Experiment gives ZnSe (F-43m) a surface energy of 0.6 J/m² ((110) face, fracture energy, fracture experiments). With rev-vdW-DF2, we obtain for the (101) surface plane of ZnSe (zinc selenide) [P42/mnm] (10.4-Å-thick slab) (remark: doubtful: it includes the strain energy of another functional's geometry) a surface energy σ of 0.47 J m⁻².
With r²SCAN+SOC, we obtain for Sn1 Te4 Y4(010) [C2/m] (8.6-Å-thick slab) (remark: doubtful: it includes the strain energy of another functional's geometry) a surface energy σ of 0.79 J m⁻².
With WC, we obtain for Al2 Mo1 Ti1(100) [Imm2] (12.2-Å-thick slab) (remark: doubtful: it includes the strain energy of another functional's geometry) a surface energy σ of 2.29 J m⁻².
Calculations on Cu1 S2 Y1(001) [P212121] (18.5-Å-thick slab) with PET-OMat-S (machine-learned potential) yield a surface energy σ of 0.48 J m⁻².
With PBEsol, we obtain for the (110) surface of MnCo2Al [Fm-3m] (9.9 Å film) a surface energy σ of 2.74 J m⁻².
With HSE06, we obtain for D019 WIr3(10-10) (4.8-Å-thick slab) (remark: doubtful: it includes the strain energy of another functional's geometry) a surface energy σ of 3.30 J m⁻².
With HSE06, we obtain for the (110) surface of SrCaAg [C2/m] (4.0 Å film) (remark: doubtful: it includes the strain energy of another functional's geometry) a surface energy σ of 0.59 J m⁻².
Calculations on Au1 Ca2 Pd1(110) [Fm-3m] (7.5-Å-thick slab) with BEEF-vdW (remark: doubtful: it includes the strain energy of another functional's geometry) yield a surface energy σ of 0.67 J m⁻².
With HSE12, we obtain for Hf1 N2 Ti1(11-20) [P63/mmc] (7.7-Å-thick slab) (remark: doubtful: it includes the strain energy of another functional's geometry) a surface energy σ of 2.77 J m⁻².
Calculations on Nb1 Ta2(100) [I4/mmm] (11.5-Å-thick slab) with r²SCAN+SOC (remark: doubtful: it includes the strain energy of another functional's geometry) yield a surface energy σ of 2.67 J m⁻².
With r²SCAN+rVV10, we obtain for Ca1 Zn1(110) [Pm-3m] (15.3-Å-thick slab) a surface energy σ of 0.83 J m⁻².
Calculations on Co5 Ni1 Rh1(11-20) [R3m] (3.8-Å-thick slab) with PET-OMat-S (machine-learned potential) yield a surface energy σ of 2.37 J m⁻².